{"compound": "SrLaSbTe", "space_group": "R3m", "system": "Sb vacancy (VSb)", "method": "DD-RSH-CAM", "(3+/2+) level relative to the valence band maximum [eV]": 0.27, "(3+/2+) level's depth below the conduction band minimum [eV]": 0.65}